Simulation summary

Ra2YOsO6 (Fm-3m), cesium at the radium position, 1/8 substitution / PBEsol (remark: not the ground state; doubtful: the moment doesn't fit the electron count, so bands are partly filled on this k-mesh) / DOS near EF (about ±0.4 eV): 0.343 states/eV per atom / degree of spin polarisation around EF: 44.89 % / net spin magnetization integrated over the cell: 10.01 Bohr magnetons / maximum local spin moment: 1.212 Bohr magnetons
PdPtSn (P-62m), Ag substituting for Pt, 1 in 9 / r2SCAN+rVV10 / DOS near EF (about ±0.4 eV): 0.234 states/eV per atom
V2Pd5 (100) (C2/c), 12.1-Å-thick slab / HISS (remark: doubtful: it includes the strain energy of another functional's geometry) / surface energy per unit area: 1.37 J/m²
Mg3ZnIn (C2/m) / SCAN+rVV10 / theoretical band gap: 0.00 eV
TaWSe4 (Pmma), neutral tungsten antisite on the selenium site (next to 2 Ta and 1 W), supercell size: 24 atoms, reference: pure elements / r2SCAN (remark: doubtful: it includes the strain energy of another functional's geometry) / E_form: 4.62 eV
SrRhSn (100) (P4/nmm), 13.4-Å-thick slab / WC / electron work function: 3.12 eV
TiMo7N8 (P-6m2), C substituting for N (site 4 of 4), 12.5% C / HSE06 / DOS near EF (about ±0.4 eV): 0.355 states/eV per atom
NiAu6Cu5 (Immm) / r2SCAN / formation enthalpy: -0.03 eV/atom
Mo2C (P-31m), (10-10) surface, 13.5 Å film / PBEsol / theoretical band gap: 0.00 eV [experimental value: bulk Mo2C (phase not stated): band gap 0 eV (a metal, no gap)]
HfCoNi4 (F-43m), neutral Hf vacancy, 24-atom cell / mBEEF / DOS near EF (about ±0.4 eV): 0.864 states/eV per atom / degree of spin polarisation around EF: -51.53 % / net spin magnetization integrated over the cell: 13.8 Bohr magnetons / maximum local spin moment: 2.109 Bohr magnetons
CaMg2Ir (Cmcm) / MACE-MPA-0 (machine-learned potential) / formation enthalpy: -0.36 eV/atom
SrSnZnSb2 (Cmc21) / MS-PBEl / DOS near EF (about ±0.4 eV): 0.156 states/eV per atom
Ca4PbTe5 (I4/mmm) / LDA / conduction-band effective mass: 0.15 m₀
TaW2Mo (Imm2) / HSE06 / DOS near EF (about ±0.2 eV): 0.308 states/eV per atom / average vF: 8.695 10⁵ m/s
Y2AuSi2 (P4/mbm), (100) surface, 10.2 Å film / BLYP / DOS near EF (about ±0.2 eV): 0.556 states/eV per atom
YPd4Al3 (R-3m), neutral vacancy on the aluminum sublattice (7-fold site), 32 atoms per supercell / r2SCAN / mean radial displacement of the defect's first coordination shell (positive outward): -0.009 Å / maximum host-atom displacement: 0.096 Å
Ti4Ru (P-1) / OFR2 / theoretical band gap: 0.00 eV
Al4NP3 (R3m) / PBEsol+D3(BJ) / theoretical widest gap in the density of states around EF: 0.405 eV / theoretical HOMO-LUMO energy gap ΔEHL: 0.405 eV
Sc4Ga2CN (P-3m1), neutral hydrogen interstitial, supercell size: 32 atoms, reference: pure elements / r2SCAN+SOC (remark: doubtful: it includes the strain energy of another functional's geometry) / E_form: -0.61 eV
LaBiIn2O6 (Pmn21) / MACE-MPA-0 (machine-learned potential) / formation enthalpy: -2.11 eV/atom
BaSrPbV2O8 (R3m) / LAK / theoretical band gap: 4.20 eV
Pb5HgTe6 (C2/m) / r2SCAN / theoretical HOMO-LUMO energy gap ΔEHL: 0.000 eV
Ni6In2BiSb (P-6m2) / mBEEF / DOS near EF (about ±0.4 eV): 0.567 states/eV per atom
alpha-NaAlH4 (101), 13.5-Å-thick slab / HSE06 / surface energy per unit area: 0.20 J/m²